Calculated properties

With ωB97X-D3(BJ), we obtain for gaseous HfHF2⁻ (singlet, anion of: difluorohydridohafnium) a Hirshfeld charge on Hf of -0.05 e, a Hirshfeld charge on H of -0.26 e and a net charge on each F atom from Hirshfeld population analysis of -0.35 e.